formula & symmetry & case & theory & remark & result \\
\hline
4H-SiC & P63mc & interstitial Si, 4H polytype, charge +1, spin 1/2, about C1 symmetry, nucleus: C with 4 Si at 1.87 to 1.90 Å, 6.64 Å from the atom with the most spin & r²SCAN on HSE06 geometries & this charge is never the stable one; probably depends on the cell's size; sensitive to the k-mesh & net spin on the atom (in its Voronoi cell) 0.013 electrons \\
monoclinic hafnia & P2_1/c, #14 & defect pair of Ta replacing Hf and Y replacing Hf (TaHf–YHf), charge -1, spin 1/2, about C1 symmetry, nucleus: Hf with 7 O at 2.01 to 2.28 Å, 3.4 Å from the atom with the most spin & HSE06 & - & net spin on the atom (in its Voronoi cell) 0.010 electrons; net d spin on the atom (in its PAW sphere) 0.009 electrons \\
baddeleyite (zirconium dioxide) & - & defect pair of Cl replacing O and Y replacing Zr (ClO–YZr), charge -1, spin 1/2, on the O site with 3 Zr at a mean 2.09 Å, about C1 symmetry, nucleus: Cl with 2 Zr at 2.44 to 2.46 Å, 3 O at 2.62 to 2.75 Å and 1 Y at 2.67 Å, part of the defect, 2.46 Å from the atom with the most spin & DD-PBE0 on HSE06 geometries & - & net spin on the atom (in its Voronoi cell) 0.014 electrons \\
wurtzite aluminum nitride & P6_3mc, #186 & defect pair of Hf replacing Al and Hf replacing Al (HfAl–HfAl), charge -1, spin 1/2, about Cs symmetry, nucleus: Hf with 5 N at 2.04 to 2.93 Å, part of the defect and with the most spin, mean of 2 alike & r²SCAN on HSE06 geometries & - & net spin on the atom (in its Voronoi cell) 0.245 electrons \\
3C-gallium(III) phosphide & - & defect pair of N replacing P and Si replacing Ga (NP–SiGa), charge 0, spin 1/2, about Cs symmetry, nucleus: Ga with 1 N at 2.12 Å and 3 P at 2.39 to 2.41 Å, 3.29 Å from the atom with the most spin & PBEsol on HSE06 geometries & probably depends on the cell's size & net spin on the atom (in its Voronoi cell) 0.046 electrons \\
A-lanthana & - & defect pair of Si replacing La and Sr replacing La (SiLa–SrLa), charge +1, spin 1/2, about C1 symmetry, nucleus: La with 7 O at 2.35 to 2.70 Å, 2.7 Å from the atom with the most spin & HSE06 & a lower, rearranged state exists & net spin on the atom (in its Voronoi cell) -0.004 electrons; net p spin on the atom (in its PAW sphere) -0.001 electrons; net d spin on the atom (in its PAW sphere) -0.002 electrons \\
wurtzite ZnO & P63mc & Ag on Zn's site next to a vacancy of Zn, charge +1, spin 1, about C1 symmetry, nucleus: Ag with 4 O at 1.89 to 2.25 Å, part of the defect, 4.67 Å from the atom with the most spin & r²SCAN on HSE06 geometries & the ground state is unsure & net spin on the atom (in its Voronoi cell) 0.000 electrons \\
alpha-quartz silicon dioxide & P3_221, #154 & defect pair of Ga replacing Si and Zr replacing Si (GaSi–ZrSi), charge 0, spin 1/2, about C1 symmetry, nucleus: Si with 4 O at 1.60 to 1.62 Å, 4.18 Å from the atom with the most spin & PBEsol on HSE06 geometries & HSE06, which gave the structure, may spread the hole too far & net spin on the atom (in its Voronoi cell) 0.000 electrons \\
HfSiO4 & I41/amd & F on O's site next to La on Hf's site, charge -1, spin 1/2, about Cs symmetry, nucleus: Si with 3 O at 1.64 to 1.65 Å and 1 F at 1.85 Å, with the most spin & r²SCAN on HSE06 geometries & this charge is never the stable one & net spin on the atom (in its Voronoi cell) 0.404 electrons \\
HfZrO4 & Pc & Ta on Hf's site next to interstitial O, polar orthorhombic phase, Hf and Zr in alternate (001) planes, charge -2, spin 1/2, about C1 symmetry, nucleus: Ta with 8 O at 2.00 to 2.65 Å, part of the defect and with the most spin & r²SCAN on HSE06 geometries & - & net spin on the atom (in its Voronoi cell) 0.647 electrons \\
cubic Y2O3 & Ia-3 & Fe on Y's site, charge +1, spin 2, on the Y site with 6 O at a mean 2.28 Å, about Ci symmetry, nucleus: Fe with 6 O at 1.94 to 2.26 Å, part of the defect and with the most spin & DD-PBE0 on HSE06 geometries & - & net spin on the atom (in its Voronoi cell) 3.791 electrons \\
cassiterite (stannic oxide) & - & Cd replacing Sn (CdSn), charge +1, spin 3/2, about C1 symmetry, nucleus: Sn with 6 O at 1.99 to 2.11 Å, 2.11 Å from the atom with the most spin & HSE06 & - & net spin on the atom (in its Voronoi cell) -0.007 electrons; net s spin on the atom (in its PAW sphere) -0.004 electrons; net p spin on the atom (in its PAW sphere) -0.007 electrons; net d spin on the atom (in its PAW sphere) -0.003 electrons; net f spin on the atom (in its PAW sphere) 0.001 electrons \\
wurtzite GaN & P63mc & interstitial Au, charge +2, spin 1/2, about Cs symmetry, nucleus: Ga with 4 N at 1.95 to 1.98 Å, 2.75 Å from the atom with the most spin & HSE06 & - & net spin on the atom (in its Voronoi cell) 0.000 electrons; net s spin on the atom (in its PAW sphere) -0.001 electrons; net p spin on the atom (in its PAW sphere) -0.003 electrons; net d spin on the atom (in its PAW sphere) 0.002 electrons \\
diamond cubic silicon & - & defect pair of a B substitutional and a Se substitutional (BSi–SeSi), charge 0, spin 1/2, about Cs symmetry, nucleus: Si with 4 Si at 2.36 to 2.37 Å, 8.09 Å from the atom with the most spin & HSE06 & probably depends on the cell's size & net spin on the atom (in its Voronoi cell) 0.005 electrons; net s spin on the atom (in its PAW sphere) 0.002 electrons; net p spin on the atom (in its PAW sphere) 0.001 electrons \\
α-germanium & - & defect pair of a S substitutional and a Si substitutional (SGe–SiGe), at the measured lattice, charge +1, spin 1/2, about Cs symmetry, nucleus: Ge with 4 Ge at 2.44 to 2.45 Å, 3.92 Å from the atom with the most spin & r²SCAN on HSE06 geometries & - & net spin on the atom (in its Voronoi cell) 0.033 electrons \\
zinc-blende gallium(III) arsenide & - & defect pair of C replacing As and a missing As atom (CAs–VAs), charge -1, spin 1/2, about C1 symmetry, nucleus: Ga with 3 As at 2.48 to 2.49 Å, with the most spin & HSE06 & this charge is never the stable one & net spin on the atom (in its Voronoi cell) 0.398 electrons; net s spin on the atom (in its PAW sphere) 0.128 electrons; net p spin on the atom (in its PAW sphere) 0.171 electrons; net d spin on the atom (in its PAW sphere) -0.001 electrons \\
β-silicon nitride & - & interstitial Ir atom (Ir_i), charge -2, spin 1/2, about C3h symmetry, nucleus: Ir with 3 Si at 2.45 Å and 3 N at 2.57 Å, part of the defect and with the most spin & PBEsol on HSE06 geometries & this charge is never the stable one & net spin on the atom (in its Voronoi cell) 0.355 electrons \\